Computed values

Crystal & Symmetry & Method & Result \\
\hline
gamma''-NbNi3 & - & PBEsol & ρ0λ within the basal plane 11.45 10⁻¹⁶ Ω m²; bulk resistivity × MFP, c direction 19.07 10⁻¹⁶ Ω m² \\
Sr2ZrPbO6 & Amm2 & MACE-MPA-0+D3(BJ) (machine-learned potential) & volume per atom 15.1 Å^3/atom \\